{"compound": "pristine (001) facet of C54-type TiSi2", "system": "N atom (in C2H6N; bonded to 2 C, and to Ti of the surface) of reacted ZrCp(NMe2)3 (split into C9H17N2Zr (on Si and Ti) and C2H6N (on Ti)), surface coverage 0.64 nm⁻²", "method": "RPBE ΔSCF on r²SCAN+rVV10 geometries", "remark": "its lab check passed, but had no case like this; the thin slab distorts; the surface is metastable, as it has a lower form; other products may be lower", "N 1s binding energy (referenced to the Fermi level, calibrated to one measured line) [eV]": 397.82}